When gaseous WOI2 (name: diiodooxotungsten) is calculated with PBE0-D3(BJ)//ωB97X-D3(BJ) (remark: not checked against measurements), the vertical ionization energy is 8.28 eV, the adiabatic ionization energy is 8.21 eV and the adiabatic electron affinity is 1.96 eV.
We ran ωB97M-V//ωB97X-D3(BJ) on gaseous SiMe3(CF3) (name: trimethyl(trifluoromethyl)silane) (remark: not checked against measurements) and found that its vertical ionization energy is 11.13 eV and its adiabatic ionization energy is 9.76 eV.